Calculated properties

- BN in F-43m, No. 216, Si_B-Si_B complex, charge +1, spin 1/2, about C2v symmetry, nucleus: B with 4 N at 1.53 to 1.58 Å, 2.55 Å from the atom with the most spin, mean of 2 alike: HSE06 C_Q(¹¹B) -0.51 MHz, quadrupole asymmetry parameter 0.19, site spin magnetisation (Voronoi-cell integration) 0.036 electrons, spin-up minus spin-down s occupation in the atom's PAW sphere 0.001 electrons, net p-electron spin within the atom's projector augmented-wave sphere -0.002 electrons